- Ca2Au2AsSb (P3m1): r2SCAN unit-cell edge length a 4.536 Å, cell length c 8.074 Å, mass per unit volume 7.743 g/cc, average nearest-neighbour interatomic distance 2.823 Å, d_min(Sb–first shell) 2.641 Å, longest Sb–neighbour distance in the first coordination sphere 2.641 Å
- ScBi2SeS3Cl (Cm), +1.5% biaxial strain in the (001) plane: HSE06 unit-cell edge length a 12.88 Å, b 3.891 Å, cell length c 9.608 Å, mass per unit volume 5.398 g/cc, average nearest-neighbour interatomic distance 2.695 Å, d_min(Cl–first shell) 3.158 Å